formula & symmetry & case & theory & remark & result \\
\hline
α-cristobalite SiO2(101) with 4.9 single silanols per nm² & - & band of the torsion of OH bonded to Si (one mode per cell) at the reacting site before the step O-HfCl3* + MeOH → O-HfCl2(OMe)* + HCl (earlier: HfCl4 binds at O-H and loses Cl as HCl), 1.6 nm² cell & DFT (PBEsol) & such values missed their lab check in r2SCAN+rVV10 & harmonic normal-mode frequency 529 cm-1 \\
adsorbate-free Au(111) & - & gain peak (mostly the antisymmetric deformation of CH3 bonded to Si) in the infrared difference spectrum (after less before, reacting groups only, field normal to the surface, 20 cm-1 line width) of the step SiMe3(NMe2) → SiMe3* + NMe2*, cell covering 1.2 square nanometres & r2SCAN+rVV10 & such values missed their lab check in r2SCAN+rVV10; the real surface's full reconstruction is left out; the product may have lower forms & harmonic normal-mode frequency 1441 cm-1 \\
2×1 Si(001) surface (clean except at the reaction site) & - & band of the C-H stretch of CH bonded to three Si (one mode per cell) at the reacting site before the step Cl* + H* → HCl(g) (at neighbouring atoms of two dimers in one row (Si-Cl and C-H)), cell covering 2.4 square nanometres & rev-vdW-DF2 & - & harmonic normal-mode frequency 2913 cm-1 \\
bixbyite In2O3 & Ia-3 & Ge on In's site next to N on O's site, charge +3, C1 symmetry, local vibrational mode: the 2nd highest of 2, mainly a stretch of Ge-N & r2SCAN meta-GGA & its lab check passed, but had no case like this & mode frequency (harmonic) 685 cm-1; ν̃_harm (¹⁴N → ¹⁵N at the defect's N) 667 cm-1 \\
adsorbate-free Al(111) & - & band of the antisymmetric Si-C stretch of CH3 bonded to Si (mixed with the rock of CH3 bonded to Si; 2 modes per cell) at the reacting site before the step SiMe3* → SiMe2* + Me* (earlier: SiMe3(NMe2) dissociates at its bond to NMe2), cell covering 1.1 square nanometres & rev-vdW-DF2 & such values missed their lab check in r2SCAN+rVV10 & intensity-weighted mean harmonic frequency 657 cm-1 \\
adsorbate-free Ir(111) & - & band of the in-plane vibration of H bonded to three Ir (the higher in wavenumber of 2 such; one mode per cell) at the reacting site after the step Ru(EtCp)2 → C14H17Ru* + H* (Ru(EtCp)2 dissociates at a C-H bond of an ethyl's CH3), cell covering 1.0 square nanometres & r2SCAN+rVV10 & such values missed their lab check in r2SCAN+rVV10; the product may have lower forms & harmonic normal-mode frequency 725 cm-1; harmonic wavenumber after deuteration (H → D) 513 cm-1 \\
a-InGaZnO$_4$ (6.9 OH/nm²) & - & band of the antisymmetric Si-Cl stretch of Cl bonded to Si (2 modes per cell) at the reacting site after the step O-Si(SiCl3)Cl2* + H2O → O-Si(SiCl3)Cl(OH)* + HCl (earlier: Si2Cl6 binds at O-H and loses Cl as HCl; SiCl3 = trichlorosilyl), cell covering 1.2 square nanometres & rev-vdW-DF2 & such values missed their lab check in r2SCAN+rVV10; one small patch, and a learned potential made the glass; the product may have lower forms & intensity-weighted mean harmonic frequency 555 cm-1 \\
bare α-Al$_2$O$_3$(0001) slab & - & band of the Hf-Cl stretch of Cl bonded to Hf (mixed with the motion of the slab's own bonds; 2 modes per cell) at the reacting site after the step HfCl4 → HfCl3* + Cl*, cell covering 1.4 square nanometres & rev-vdW-DF2 & such values missed their lab check in r2SCAN+rVV10; other bonds also changed, which the equation doesn't show; the product may have lower forms; less sure, as it couples to atoms that were held & intensity-weighted mean harmonic frequency 377 cm-1 \\
bare Ru(0001) & - & band of the antisymmetric Ru-O stretch of O bonded to C and three Ru (mixed with the skeletal bend at Ru bonded to O and 9 Ru; 2 modes per cell) at the reacting site before the step OMe* → H2C=O* + H* (earlier: OMe is adsorbed alone), 1.0 nm² cell & r2SCAN+rVV10 & such values missed their lab check in r2SCAN+rVV10 & intensity-weighted mean harmonic frequency 333 cm-1; harmonic wavenumber after deuteration (H → D) 320 cm-1 \\
adsorbate-free Mo(110) & - & band of the bend of SiH bonded to four Mo (2 modes per cell) at the reacting site after the step SiH2* → SiH* + H* (earlier: SiH4 dissociates at its bond to H, then the fragment gives H to the face), cell covering 1.1 square nanometres & DFT (PBEsol) & such values missed their lab check in r2SCAN+rVV10; the product may have lower forms & intensity-weighted mean harmonic frequency 448 cm-1 \\
H-saturated Si$_{0.5}$Ge$_{0.5}$(100)-(2×1) with one H per dimerized surface atom & - & band of the umbrella of CH3 bonded to N (3 modes per cell) at the reacting site after the step Si-H* + Hf(NEtMe)4 → Si-Hf(NEtMe)3* + HNEtMe, cell covering 1.2 square nanometres & DFT (PBEsol) & one random arrangement of the alloy; the product may have lower forms & intensity-weighted mean harmonic frequency 1372 cm-1 \\
4H-SiC & P63mc & Sc on Si's site next to interstitial O, 4H polytype, charge -1, Cs symmetry, local vibrational mode: the 3rd highest of 3, in a phonon gap & HSE06 at r2SCAN's lattice & its lab check passed, but had no case like this & mode frequency (harmonic) 662 cm-1 \\
Ge(110) with adsorbed H covering the rest of the surface & - & loss peak (mostly the Ge-H stretch of GeH bonded to three Ge; the lower in wavenumber of 2 such) in the infrared difference spectrum (after less before, reacting groups only, field normal to the surface, 20 cm-1 line width) of the step B2H6(g) → BH3* + BH3(g) (at two bonded surface atoms (bare Ge and bare Ge)), cell covering 1.4 square nanometres & r2SCAN+rVV10 & the product may have lower forms & harmonic normal-mode frequency 2021 cm-1 \\
CuAu-type In$_{0.5}$Ga$_{0.5}$As & - & complex formed by Be incorporated on the Ga sublattice and a missing As atom, In and Ga in alternate (001) planes (the real alloy is mostly random), charge +2, Cs symmetry, local vibrational mode: the 2nd highest of 3 & r2SCAN meta-GGA & - & mode frequency (harmonic) 526 cm-1; harmonic vibrational frequency (64-site supercell, single k-point) 521 cm-1 \\
(0001) face of beta-Si$_3$N$_4$ carrying 6.0 NH$_2$ sites and 6.0 NH sites per nm² & - & band of the Mo-N stretch of N bonded to Mo and Si (mixed with the Si-N stretch of N bonded to Mo and Si; twist of NH2 bonded to two Si; one mode per cell) at the reacting site before the step N-MoCl4* + NH3 → N-MoCl3(NH2)* + HCl (earlier: MoCl5 binds at N-H and loses Cl as HCl; one surface proton had also moved), cell covering 1.5 square nanometres & r2SCAN+rVV10 & such values missed their lab check in r2SCAN+rVV10 & harmonic normal-mode frequency 1093 cm-1 \\
bare Rh(111) & - & band of the symmetric C-H stretch of CH3 bonded to O (one mode per cell) at the reacting site before the step OMe* → O* + CH3* (earlier: OMe is adsorbed alone), 1.0 nm² cell & rev-vdW-DF2 & such values missed their lab check in r2SCAN+rVV10 & harmonic normal-mode frequency 2922 cm-1 \\